La4MnOS6 [P63mc], (11-20) surface, top layer S, then LaS and La2MnOS2, from the bulk band edges | r2SCAN | E_vac − E_CBM 3.98 eV